Computed values

- Tl2MoCl2F4 (C2/m): r²SCAN+U magnitude of the Mo spin magnetic moment with spin-orbit coupling 1.06 Bohr magnetons
- potassium orthogermanate (K4GeO4) (P-1): r2SCAN Bader partial charge averaged over K sites 0.83 e, Bader partial charge averaged over Ge sites 2.33 e, Bader partial charge averaged over O sites -1.41 e